Computed values

Crystal & Symmetry & Case & Theory & Remark & Result \\
\hline
monocation [Cr(HO2)(OH)(H2O)4]⁺ in water solution & - & octahedral, quartet, ligand bound by 1 O, protonated at O; ligand, in any protonation state: peroxide & ωB97M-V/SMD//B3LYP-D4 with no outer waters & - & energy of the highest occupied molecular orbital -9.075 eV; LUMO energy level (E_LUMO, potentially a diffuse state) 0.460 eV; ΔG_solv (implicit solvent) -404.5 kJ mol⁻¹; μ about the COM 12.56 D \\
In-Ga-Zn oxide (amorphous, 2:2:1 metal atomic ratio) & - & 12 non-hydroxyl O atoms (those within 4 Å of the defect) at interstitial H (charge +1; as a hydroxyl; nearest metals Ga at 2.4 Å, In at 2.5 Å, Zn at 2.8 Å, Ga at 2.9 Å and In at 3.4 Å) & DFT (r2SCAN) & not checked against measurements; a learned potential made the glass; without the cell's charged background, about 0.2 eV higher per unit of positive charge & mean O 1s binding energy shift in the initial-state approximation, relative to the same atoms without the defect 0.12 eV \\
Ni(CH2CHCH2)2_ad → Ni(CH2CHCH2)(CH2CHCH)_ad + H_ad on δ-Ni2Si (100) (Ni-terminated, axes b < a < c) & - & - & rev-vdW-DF2 & - & d(C–H) at the transition state for the bond being cleaved 1.81 Å; absolute value of the transition-state imaginary frequency, frozen slab 675 1/cm; q_ads(TS), net Bader charge -0.57 e; ZPE difference between transition state and initial state -0.14 eV \\
an isolated pair of neutral W and Au atoms & - & lowest electronic state found, head-on collision, by centre-of-mass energy & scalar-relativistic ωB97M-V & not checked against measurements; lacks spin-orbit coupling, which matters here & distance of closest approach r0 at E = 1 eV 2.005 Å; distance of closest approach r0 at E = 3 eV 1.911 Å; distance of closest approach r0 at E = 10 eV 1.731 Å; distance of closest approach r0 at E = 30 eV 1.507 Å; distance of closest approach r0 at E = 100 eV 1.242 Å; distance of closest approach r0 at E = 300 eV 1.008 Å \\
clean Ru(0001) & - & Al atom (in CH3Al; bonded to C, and to 3 Ru of the surface) of reacted AlHMe2 (split into CH4Al (on Ru) and CH3 (on Ru)), coverage = 0.99/nm2 & r2SCAN+rVV10 & other products may be lower & r(Al-C) 1.95 Å; minimum Al–Ru bond distance to the substrate 2.51 Å; largest Al(adsorbate)–Ru(surface) bond distance 2.58 Å; vertical distance above the highest heavy atom of the adsorbate-free surface 2.0 Å \\
amorphous SiO2 on monolayer MoS2 & - & Si atom (bonded to 4 O at 1.61 to 1.63 Å; 7.3 Å into the amorphous SiO2 from the interface) in a stack & HSE06 ΔSCF on HSE06+D3(BJ) geometries & atoms' shifts narrowly missed their lab check; one small model of the interface; the frozen core made Si's shifts 12% too large in test molecules & Si 2p CLS vs. mean BE inside a-SiO2 0.09 eV \\
hydroxylated monoclinic ZrO2(-111) with 4.5 bridging OH nm⁻² & - & bis(ethylcyclopentadienyl)ruthenium adsorbed on a full inhibitor layer of butanethiol (bound by BuSH + OH* → C4H9S* + H2O; 3.0 per nm²), 10 Pa gas pressure, 1.33 nm² cell & transition-state theory on rev-vdW-DF2//r2SCAN+rVV10 & not checked against measurements; with estimated vibrations & log10 θeq of the intact molecule at 250 °C, neglecting reactions -8.0 \\
gas-phase reaction HfCp(NMe2)3 → HfCp(NMe2)2 + NMe2 & - & - & a collision-limit estimate on PBE0-D3(BJ) & not checked against measurements & maximum possible log10 k∞ at 200 °C, k∞ in s⁻¹ -19.2; maximum possible log10 k∞ at 300 °C, k∞ in s⁻¹ -12.4; maximum possible log10 k∞ at 400 °C, k∞ in s⁻¹ -7.6 \\
short-circuited CoSi2(001)/ZrO2(001)/CoSi2(001) capacitor with a ferroelectric Pca2_1 film and Si-terminated electrodes & - & thickness = 8 cation planes, misfit strain applied to the fluorite-type CoSi2 electrodes, abrupt interfaces and a single domain assumed, polarization w.r.t. nonpolar cubic fluorite & PBEsol on r2SCAN+rVV10 geometries & not checked against measurements & out-of-plane electric field Ez inside the film (negative if antiparallel to P) -0.1 MV/cm \\
hexagonal tantalum heminitride & P-31m & r²SCAN geometry & PBEsol + Boltzmann transport with a constant relaxation time & the same calculation in r2SCAN missed its lab check on Hall coefficients for a constant mean free path; so anisotropic that a polycrystal's value can lie far from the mean & weak-field ordinary Hall coefficient at 295 K with the magnetic field along the a axis -1.95 ×10⁻¹⁰ m³/C; ordinary part of the weak-field Hall coefficient at 295 K for H//c (RH < 0 if electron-like) 0.730 ×10⁻¹⁰ m³/C; ordinary Hall coefficient R0 in the weak-field limit at 295 K, averaged over directions (negative for electron-like carriers) -1.05 ×10⁻¹⁰ m³/C \\
gas-phase reaction [AlH2(SMe)]2 → 2 AlH2(SMe) & - & - & CCSD(T)//PBE0-D3(BJ) & not checked against measurements & ΔH_298K of dissociation 179.8 kJ mol⁻¹ \\
non-crystalline SiO2 with 4.1 surface OH groups per square nanometer & - & bis(acetylacetonato)dicarbonylruthenium adsorbed on a full inhibitor layer of bis(dimethylamino)dimethylsilane (bound by SiMe2(NMe2)2 + H* → SiC4H12N* + C2H7N; 2.1 per nm²), less one molecule per cell,, simulation cell cross-section 1.45 nm² & rev-vdW-DF2//r2SCAN+rVV10 & not checked against measurements; one patch of a glass that a learned potential made; the reference layer relaxed to a lower form; the slab has a lower form & adsorption energy for molecular (undissociated) adsorption, negative if favorable -0.95 eV \\
a-In-Zn-O (cation ratio In:Zn = 1:2) & - & O atom (neighbours Zn at 1.97 Å (which has 4 O), Zn at 2.00 Å (4 O), Zn at 2.02 Å (5 O), In at 2.09 Å (4 O); 3.1 Å from the defect) at an O vacancy (charge +1; the missing O was bonded to 2 In and 2 Zn; nearest metals In at 2.0 Å, Zn at 2.1 Å, In at 2.2 Å, Zn at 2.9 Å and Zn at 3.5 Å) & HSE06 on r2SCAN geometries & a learned potential made the glass; it may ionize in a larger cell; this form is never the stable one in HSE06 & site-projected s spin magnetisation (PAW sphere) 0.005 electrons; p-electron spin moment of the atom within its PAW sphere 0.035 electrons \\
freestanding (100)-oriented tetragonal Hf0.5Zr0.5O2 (P42/nmc) thin film with a thickness of 16 cation layers & - & indices in the a, b, c = 3.6, 3.6, 5.2 Å setting, Hf/Zr alternating plane by plane, adsorbate-free & r2SCAN+rVV10 & not checked against measurements & γ_surf (mean of both faces) 1.7 J/m^2; total energy relative to the bulk m-phase (P21/c) 338.0 meV per cation; bulk energy of the parent phase with respect to monoclinic P21/c bulk 94.5 meV per cation; absolute electrostatic potential energy difference between the vacuum regions on either side of the slab 0.00 eV \\
bare Pt(111) & - & bis(tert-butylimido)bis(dimethylamido)molybdenum adsorbed, 1.07 nm² cell & RPBE//r2SCAN+rVV10 & not checked against measurements; its electronic state is in doubt & adsorption energy for molecular (undissociated) adsorption, negative if favorable 0.94 eV \\
isolated neutral Sr–Pb diatomic system & - & lowest potential curve found, separated-atom asymptote set to zero & scalar-relativistic MP2 & not checked against measurements & E_int at R = 1 Å 285.5 eV \\
Ir(C2H4)(acac)* → Ir(C2H4)* + acac* on Ir(111) & - & acac: acetylacetonate & optB88-vdW//rev-vdW-DF2 & this method puts whole depositions too far uphill & ΔE_rxn (species adsorbed separately) 0.01 eV \\
a-In-Zn-O (cation ratio In:Zn = 2:1) & - & O atom (of a hydroxyl; neighbours Zn at 2.00 Å (which has 4 O), In at 2.18 Å (6 O), In at 2.26 Å (6 O); H at 1.011 Å; 1.01 Å from the defect) at interstitial H (charge +1; as a hydroxyl; nearest metals Zn at 2.3 Å, In at 2.6 Å, In at 2.7 Å, In at 2.8 Å and In at 2.8 Å) & HSE06 ΔSCF on r2SCAN geometries & a learned potential made the glass; without the cell's charged background, about 0.2 eV higher per unit of positive charge & ΔBE(O 1s) relative to the O mean in the defect-free film 1.27 eV \\
amorphous Si3N4 surface bearing 4.3 fluorine atoms and 4.3 NH groups per square nanometer & - & etch step (*N)3SiF + HCl(g) → (*N)2SiClF + *NH (HCl breaking the Si-N back bond), Si site, starting coordination 1 F (1.58 Å) + 3 N (1.73, 1.77, 1.80 Å), rupture of the 1.77 Å bond, lateral cell area 1.16 nm² & rev-vdW-DF2//r2SCAN+rVV10 & r2SCAN+rVV10 missed its lab check on barriers; a higher saddle may lie on the way; its edge-sharing tetrahedra may be unusually reactive; one patch of a glass that a learned potential made; one site of one small amorphous model; the saddle covers only a later part of the step; the surface is metastable, as it has a lower form & activation energy from the adsorbed state 0.97 eV; TS energy relative to isolated reactants 0.58 eV \\
aluminium & Fm-3m & Nb on a lattice site & PBEsol + defect scattering theory & - & specific residual resistivity (dilute limit) 7.25 μΩ cm per at.% \\
Cl-covered Si(001)-2×1 & - & reaction Sn (second layer) + Si (top layer) → Sn (top layer) + Si (second layer) (direct exchange between the top two layers; the two bonded atoms swap places directly, with no adatom or vacancy to help), periodic surface cell, 2.36 nm² & transition-state theory on HSE06-D3(BJ)//r2SCAN+rVV10 & not checked against measurements & log₁₀ of the first-order rate constant for barrier crossing at 400 °C, in s⁻¹ -9.2; log₁₀ of the first-order rate constant for barrier crossing at 600 °C, in s⁻¹ -4.1; log₁₀ of the first-order rate constant for barrier crossing at 800 °C, in s⁻¹ -0.8; log₁₀ of the first-order rate constant for barrier crossing at 1000 °C, in s⁻¹ 1.4 \\
In-Ga-Zn oxide (amorphous, 4:2:3 metal atomic ratio) & - & O atom (bonded to 2 In and 1 Zn; to 3 In and 1 Zn without the defect; 1.51 Å from the defect) at interstitial H (charge +1; as a hydroxyl; nearest metals Zn at 2.2 Å, Zn at 2.6 Å, In at 2.6 Å, In at 2.7 Å and In at 2.8 Å) & LAK on r2SCAN geometries & such values missed their lab check; a learned potential made the glass & ¹⁷O quadrupole coupling constant (C_Q) 3.67 MHz \\
bare silicon (001) surface with a 2×1 reconstruction & - & band of the symmetric Si-H stretch of SiH2 bonded to two Si (one mode per cell) at the reacting site after the step SiH2(g) → SiH2* (at the two atoms of one dimer (bare Si and bare Si)), supercell cross-section 2.4 nm² & rev-vdW-DF2 & not checked against measurements; the product may have lower forms & infrared intensity per cell for polarization perpendicular to the surface 34 km/mol \\
vitreous Hf2Si2O5N2 & - & reaction Hf-O + H2O → Hf-OH + H-O of one molecule with one Hf-O bond, one bond chosen for a low-lying TS, d(Hf–O) = 2.21 Å, ∠Hf–O–Hf = 99° and 137° from this bond, 6 O on the attacked Hf, 3 Hf on the leaving O & rev-vdW-DF2 on r2SCAN+rVV10 geometries & barely checked against measurements; a learned potential made the glass; other bonds change too; probably about 0.2 eV too low, to judge by coupled cluster on molecules; the search is unsure in glasses with a metal; the attacked bond doesn't fully break & TS energy (relative to the isolated molecule and bare glass) -0.84 eV; E_act with respect to the molecule's most favorable state next to the bond 0.80 eV \\